SrAlSiN3 in Cc, (110) facet; r2SCAN (remark: may be polar); surface energy: 1.6 J/m2
LiCaNi2As2 in P-3m1; r2SCAN; net magnetic moment: 0.0 μB/atom
BiCuTe2 in Pnma; HSE06; theoretical least direct gap: 1.09 eV
CaZnTeS in R3m; r²SCAN+rVV10; net magnetic moment: 0.0 μB/atom
ZnGa3ON3 in P1, (1-20) facet; r2SCAN; surface energy: 1.5 J/m2
TiV2O4 in Fd-3m, start: r²SCAN; spin-polarised G0W0 from r²SCAN (with PBEsol+U's spin-orbit coupling added); band gap by G0W0 from r2SCAN with spin-orbit coupling: 1.38 eV; splitting of the conduction edge between the spins by G0W0 from r2SCAN with spin-orbit coupling: 0.00 eV; margin from the conduction edge up to the lowest empty d level by G0W0 from r2SCAN with spin-orbit coupling: 0.00 eV
Nb3Ge2 in P63/mcm, (0001) surface; r2SCAN; surface energy: 1.7 J/m2
Ca3MgTe4 in Cmmm, carriers: holes; HSE06 with spin-orbit coupling where it matters, averaged at 300 K, over all directions; mean hole mass in HSE06: 0.54 mₑ
double perovskite Ba2InTaO6; r2SCAN; depth of the self-trapped hole's level: 1.43 eV; hole self-trapping energy: 0.396 eV
Cd2Si2Sb3P in C2; r2SCAN; density: 5.06 g/cm³; energy above competing phases: 71 meV/atom; cohesive energy: 2.85 eV/atom
Sr2HoBiO6 in P21/c; PBEsol; volume: 15 Å³/atom
Ca3CuZr4(AsO4)8 in Fmm2; B3LYP (remark: the magnetic order is undecided); largest atomic moment: 0.79 μB; magnetisation: 0.02 T
Cd3BeO4 in Pmn21; an optimally tuned hybrid with spin-orbit coupling; theoretical band gap: 2.3 eV
Cu2HgSnSe2S2 in C2, compare: mixture; RPBE against the same mixture relaxed again; energy in RPBE above the mixture of its competing phases: 9 meV per atom
V6Si5 in Ibam; r2SCAN; density: 5.21 g/cm³; energy above competing phases: 6 meV/atom; cohesive energy: 5.24 eV/atom; states at Fermi level: 0.61 per eV per atom; vs experimental value: V6Si5 (Ti6Ge5 type, Immm): density = 5.09 g/cm³
Mn3Fe2Ge3 in P63/mcm, He_i; r2SCAN; binding energy of one added He atom: -2.57 eV; volume that one added He atom takes up: 12.9 Å³; change of the cell's net moment with one He atom added: 1.29 μB
Zr4CoCu in I422, (332) facet; r2SCAN; work function: 3.8 eV
Pt2HfSi in Cmcm; PBEsol; formation energy: -1.1 eV/atom
BiNbO4 in P-1, interstitial Na; r²SCAN, against HSE06's band edges; defect's donor level, below the conduction-band bottom: 0.43 eV; defect's deepest level, from the nearer band edge: 0.43 eV
LaOS in Cmce, (311) facet; r2SCAN; surface energy: 0.7 J/m2
V3Si2O8 in Cmce, (130) facet; r2SCAN (remark: may be polar); surface energy: 1.7 J/m2
Pt5ZnP in P4/mmm, (113) facet; r2SCAN; surface energy: 1.6 J/m2
Mg6TiO8 in Fm-3m; r²SCAN+rVV10; density: 3.60 g/cm³; energy above competing phases: 35 meV/atom; cohesive energy: 5.65 eV/atom
NaNbO2 in P63/mmc; r2SCAN; electronic permittivity behind the polarons: 7.78; static permittivity behind the polarons: 10.7; mean energy of the longitudinal polar phonons: 61 meV
Mg2Ir3Si in R-3m, (11-23) facet; r2SCAN; work function: 4.5 eV
MgMn2Mo3O12 in P2/c, elements: metals; r²SCAN+U; energy of the cheapest swap of two unlike atoms: -0.01 eV
Te3SeO8 in P-1; r²SCAN+rVV10; net magnetic moment: 0.0 μB/atom
Zr2TiN in P63/mmc, (10-16) facet; r2SCAN; work function: 3.2 eV
CrVW2O8 in Cmmm; r²SCAN+U; formation energy: -2.3 eV/atom
Mn5GeSi2 in Cmcm, (110) facet; r²SCAN+rVV10; surface energy: 2.0 J/m2
Wadsley–Roth Nb9VO25; HSE06; theoretical band gap: 3.5 eV
Tm3RhGe2 in Pnma; r2SCAN; volume: 22 Å³/atom